the reaction N2H4* + I* → NH2NH* + HI* on Mo/N-terminated β-Mo2N(001) | rev-vdW-DF2 (remark: not checked against measurements) | reaction energy (each species adsorbed separately): 1.69 eV